First-principles data

tetragonal Ir1 Mn2 Ni9 (P4/mmm) | r2SCAN meta-GGA | PDOS(E_F) of manganese 3d orbitals per eV per atom of Mn 0.13 | PDOS(E_F) of nickel 3d orbitals per eV per atom of Ni 0.62 | PDOS(E_F) of iridium 5d orbitals per eV per atom of Ir 0.88
Cs2BiPuO6 (Fm-3m) | r2SCAN+U | mean Bader basin volume V_Bader of Cs 28.4 Å³ | mean Bader basin volume V_Bader of Bi 17.7 Å³ | mean Bader basin volume V_Bader of Pu 13.1 Å³ | mean Bader basin volume V_Bader of O 14.0 Å³